DFT results

Task: estimate the r2SCAN result for Pd6Au2Sb (C2/m, No. 12).
Answer: average partial charge on palladium by Bader partitioning -0.05 e, average partial charge on gold by Bader partitioning -0.22 e and average partial charge on antimony by Bader partitioning 0.73 e

Task: estimate the r²SCAN+rVV10 result for Rb2CaPaTe4 (P2/m).
Answer: cell volume per atom 38.3 Å³/atom

Q: What does r2SCAN give for La2ScPt4Sn3 (P-4m2, No. 115)?
A: The absorptive part ε_2 of the interband dielectric function averaged from 800 to 2500 nm is 33.

Task: estimate the r2SCAN result for YSc7 (Immm, No. 71).
Answer: relative change in magnetic moment per unit volumetric strain, (dM/M)/(dV/V) 0.56 and bulk modulus B 51.8 GPa

Q: What does r2SCAN give for Sc8RuZn2 (C2/m, No. 12)?
A: The relative change in magnetic moment per unit volumetric strain, (dM/M)/(dV/V) is 1.04 and the bulk modulus B is 73.6 GPa.

Q: What does r2SCAN give for Ca2Zn3 (Immm)?
A: The Zn–Zn nearest-neighbor distance is 2.60 Å and the d_NN(Ca–Zn) is 3.16 Å.

Q: What does r2SCAN give for Sc3Ni8Ga (R3m)?
A: The ρλ product along the least favorable axis is 16.1 ×10⁻¹⁶ Ω m².

Task: estimate the r2SCAN result for Mg5AgIn4 (P4/mmm, No. 123).
Answer: Drude plasma energy ħΩ_p 7.92 eV, rms electron group velocity at E_F 12.0 ×10⁵ m/s, product of resistivity and mean free path 10.1 ×10⁻¹⁶ Ω m², ω_p,min 7.04 eV, plasma frequency along the direction where it is highest 8.32 eV and ρ_0λ along the best axis 9.47 ×10⁻¹⁶ Ω m²

Task: estimate the HSE06 result for LaCe3Y2N6 (C2/m, No. 12).
Answer: maximum absolute local magnetic moment on Ce (atomic-sphere integration) 0.83 μ_B

Task: estimate the r2SCAN result for LiEuGe2 (Pnma, No. 62).
Answer: shear modulus 38.5 GPa, elastic modulus 90.6 GPa, negative ratio of transverse to axial strain 0.18, calculated density 5.87 g/cc, bulk modulus B 45.3 GPa and universal anisotropic index 0.45

Task: estimate the r²SCAN+rVV10 result for HgRuBr6 (C2/m, No. 12).
Answer: hole DOS mass m_dh 2.3 mₑ, valence-band effective DOS at room temperature 8.7e+19 cm⁻³ and E(VB) − E(VB−1) in the spin channel of the valence-band maximum 0.03 eV

Task: estimate the r²SCAN+rVV10 result for Ca(SCN)2·4H2O (P3221).
Answer: mean atoms-in-molecules (AIM) basin volume for Ca 11.9 Å³, mean atoms-in-molecules (AIM) basin volume for C 10.5 Å³, mean atoms-in-molecules (AIM) basin volume for O 17.1 Å³, mean atoms-in-molecules (AIM) basin volume for N 19.8 Å³, mean atoms-in-molecules (AIM) basin volume for H 2.3 Å³ and mean atoms-in-molecules (AIM) basin volume for S 29.1 Å³